DFT results

* Li2Sn5 [P4/mbm], (100) surface, ending in Sn over Sn and Li: r2SCAN work function φ 4.2 eV